LDA predicts that SnTi<sub>2</sub>Mg (space group P4/mmm) has a DOS within ~0.2 eV of E<sub>F</sub> of 0.977 states/eV per atom and a mean Fermi speed of 3.058 10⁵ m/s.

OFR2 predicts that Sn<sub>5</sub>Mg (space group P-62m) has a DOS within ~0.2 eV of E<sub>F</sub> of 0.494 states/eV per atom.

PBEsol+SOC predicts that InHf<sub>2</sub>C (space group R-3m) has a DOS within ~0.2 eV of E<sub>F</sub> of 0.245 states/eV per atom and a mean Fermi speed of 6.052 10⁵ m/s.

LDA predicts that SnNi<sub>4</sub>Ag (space group F-43m) has a DOS within ~0.2 eV of E<sub>F</sub> of 1.083 states/eV per atom.

PBEsol predicts that CoIrZrMg (space group F-43m) (+3% biaxial strain in (110), no Poisson relaxation) has a DOS within ~0.2 eV of E<sub>F</sub> of 0.387 states/eV per atom, a mean Fermi speed of 3.188 10⁵ m/s, a strain energy per atom of 30.69 meV atom⁻¹ and an average in-plane stress (tensile positive) of 9.949 GPa.

HSE06 gives ScPd2Zn3 (space group P4mm) a DOS within ~0.2 eV of E<sub>F</sub> of 0.297 states/eV per atom.

LDA predicts that Zr<sub>3</sub>HfC (space group Pm-3m) (in the HfZr<sub>3</sub>O lattice) has a DOS within ~0.2 eV of E<sub>F</sub> of 1.073 states/eV per atom.

BEEF-vdW gives Y<sub>3</sub>SbSe<sub>2</sub> (space group Immm) a DOS within ~0.2 eV of E<sub>F</sub> of 0.456 states/eV per atom.

PBEsol gives Ga<sub>2</sub>ZnPdSr (space group I-4m2) a DOS within ~0.2 eV of E<sub>F</sub> of 0.551 states/eV per atom, a direction-averaged Drude plasma frequency of 5.558 eV, a basal-plane Drude plasma energy ħω_p of 5.479 eV, a ħω_p,c of 5.713 eV, a direction-averaged resistivity scaling figure of merit (ρ<sub>0λ</sub>) of 11.32 10⁻¹⁶ Ω m² and an in-plane ρλ product of 10.78 10⁻¹⁶ Ω m².

rSCAN gives ScTi2N3 (space group Immm) a DOS within ~0.2 eV of E<sub>F</sub> of 0.347 states/eV per atom.

r2SCAN gives PdRhV<sub>6</sub> (space group Pm-3) a DOS within ~0.2 eV of E<sub>F</sub> of 1.136 states/eV per atom.

LDA gives Zr5Hg (space group P4/mmm) a DOS within ~0.2 eV of E<sub>F</sub> of 1.016 states/eV per atom.

r2SCAN predicts that Y<sub>6</sub>O (space group P-31m) (in the Sc<sub>6</sub>O lattice) has a DOS within ~0.2 eV of E<sub>F</sub> of 1.067 states/eV per atom.

PBEsol predicts that MgSc2CAs (space group P4/mmm) (on the lattice of MgSc2CSb) has a DOS within ~0.2 eV of E<sub>F</sub> of 0.427 states/eV per atom, a direction-averaged Drude plasma frequency of 3.319 eV, a basal-plane Drude plasma energy ħω_p of 3.150 eV, a ħω_p,c of 3.634 eV, a direction-averaged resistivity scaling figure of merit (ρ<sub>0λ</sub>) of 19.58 10⁻¹⁶ Ω m² and an in-plane ρλ product of 20.54 10⁻¹⁶ Ω m².

HSEsol gives Zr4CO (space group P2/m) a DOS within ~0.2 eV of E<sub>F</sub> of 0.593 states/eV per atom.

When unstrained MnGaGe (Cu2Sb type, P4/nmm) is measured, the ordered moment is 1.66 μB (for Mn, M(I) site). LDA+SOC gives MnGaGe (space group P4/nmm) (-0.8% uniaxial strain along [100]) a DOS within ~0.2 eV of E<sub>F</sub> of 0.725 states/eV per atom, a maximum site-projected spin moment of 2.056 μ_B and a maximum magnitude of the site-projected orbital moment of 0.029 μ_B.

r²SCAN+rVV10 predicts that CoMo (space group P4/mmm) has a DOS within ~0.2 eV of E<sub>F</sub> of 0.561 states/eV per atom and a mean Fermi speed of 5.970 10⁵ m/s.

TPSS gives Pd<sub>3</sub>Sc<sub>2</sub>Mg (space group P4/mmm) (uniaxial [110] strain of +2.4%) (remark: doubtful) a DOS within ~0.2 eV of E<sub>F</sub> of 0.502 states/eV per atom.

SOGGA11 predicts that HfNb<sub>5</sub> (space group C2/m) has a DOS within ~0.2 eV of E<sub>F</sub> of 1.507 states/eV per atom.

LDA predicts that AlAuZr (space group P6<sub>3</sub>/mmc) (uniaxial [11-20] strain of +3%) has a DOS within ~0.2 eV of E<sub>F</sub> of 0.898 states/eV per atom.

TM gives CdSiN2 (space group I-4m2) a DOS within ~0.2 eV of E<sub>F</sub> of 0.131 states/eV per atom.

r2SCAN gives V<sub>3</sub>S<sub>2</sub> (space group I4/mmm) a DOS within ~0.2 eV of E<sub>F</sub> of 0.633 states/eV per atom.

TPSS predicts that LaBiRuAlO6 (space group R3) has a DOS within ~0.2 eV of E<sub>F</sub> of 0.415 states/eV per atom, a DOS spin polarization near E<sub>F</sub> of -95.19 % and a maximum site-projected spin moment of 0.717 μ_B.

HSE03 predicts that Si<sub>3</sub>C (space group R3m) (at 10 GPa) (remark: doubtful: the result may owe much to the strain of another method's geometry) has a DOS within ~0.2 eV of E<sub>F</sub> of 0.188 states/eV per atom and a mean Fermi speed of 8.923 10⁵ m/s.